DFT results

Formula	Case	Method	Remark	Result
B diffusion into the Rh(110) surface	1.6 B atoms/nm², from the lowest-energy site within 2.15 Å below the surface to the lowest-energy site at a depth of 2.15–4.3 Å	rev-vdW-DF2 + harmonic transition-state theory	not checked against measurements; a host atom moved far off its site	base-10 logarithm of the rate constant in s⁻¹ at 200 °C -9.8; base-10 logarithm of the rate constant in s⁻¹ at 300 °C -5.9; base-10 logarithm of the rate constant in s⁻¹ at 400 °C -3.1
amorphous SiCN:H dielectric whose H atomic fraction is 21% (represented by Si46N32C26H28)	reaction Si-N + H2 → Si-H + H-N of one molecule with one Si-N bond, for a single 1.87 Å bond selected for its low transition-state energy, attacked Si coordinated by 3 N and 1 C, leaving N by 3 Si at 108° and 133° to that bond	transition-state theory on r2SCAN+rVV10	not checked against measurements; the glass is a bond-switching model; this glass's gap and easiest reactions may be those of defects; no tunnelling or back reaction	log10 of the first-order rate constant in s⁻¹ at 400 °C for a molecule adjacent to the bond 11.7; decadic logarithm of the rate in s⁻¹, normalised per bond, with the dissolved molecules in equilibrium with 1 bar of gas at 400 °C -3.0; log10 of the first-order rate constant in s⁻¹ at 900 °C for a molecule adjacent to the bond 12.2; decadic logarithm of the rate in s⁻¹, normalised per bond, with the dissolved molecules in equilibrium with 1 bar of gas at 900 °C 1.1
outward diffusion of N at the Si-terminated tetragonal WSi2(112) surface	the most weakly bound atom of an adsorbed layer of 9.7 N atoms/nm² (8 per cell), with the others left on the surface, from its most stable site up to 2.15 Å deep to that on the surface	BEEF-vdW + harmonic transition-state theory on rescaled rev-vdW-DF2 geometries and vibrations	not checked against measurements; the layer reconstructs the surface, and other reconstructions may be lower; the highest saddle may be that of a move along the surface	base-10 logarithm of the rate constant in s⁻¹ at 200 °C 3.3; base-10 logarithm of the rate constant in s⁻¹ at 300 °C 5.1; base-10 logarithm of the rate constant in s⁻¹ at 400 °C 6.3
gas-phase reaction CH2CCHNH2 → CHCCHNH + H2	-	transition-state theory on ωB97M-V//PBE0-D3(BJ) with Lindemann falloff	this method missed its lab check on main-group rates	log10 k(T, p) in s⁻¹ for T = 300 °C, p = 100 Pa, bath gas N2 -15.4